Computed values

MACE-MPA-0 (machine-learned potential) gives the BCT-ZnO (110) surface (film thickness 17.6 Å) a surface energy of 0.88 J/m2. SevenNet-l3i5 (machine-learned potential) gives the Mg₄ZnO₅ (001) surface [Immm] (film thickness 15.1 Å) a surface energy of 2.06 J/m2.